Simulation summary

Zr3TaCr2 in Fd-3m was studied in GGA-PBE, where its E_form equals 0.0 eV/atom.
Within MACE-MPA-0+D3(BJ) (machine-learned potential), La3Sc2N5 in No. 12 is found to have an incompressibility of 131 GPa.